Computed values

Compound & Case & Functional & Remark & Distance between neighboring atomic planes at the interface of layers 1 and 2 from the bottom [Å] & Distance between neighboring atomic planes at the interface of layers 2 and 3 from the bottom [Å] \\
\hline
WS$_2$ (3 layers, stacking AbA/CaC/AbA) & stacking sequence read from the bottom up, capital letters denote anions & DFT (LDA) & not checked against measurements & 2.942 & 2.942 \\